Computed values

free-standing (001) slab of polar orthorhombic (Pca21) ZrO<sub>2</sub> with 6 cation layers, polar axis c, 1×2 cell, with 2 × (OH⁻ added on the positive face and H⁺ added on the negative face), doped with 1 Al for Zr and 1 F for O per 53 Å² cell, dopants in the outermost cation layer at the polarization's negative face by PBEsol on r2SCAN+rVV10 geometries (remark: not checked against measurements) -> E<sub>sol</sub>(Al) per Al, corundum and HF absorbed, monoclinic ZrO<sub>2</sub> and H<sub>2</sub>O expelled -1.307 eV per Al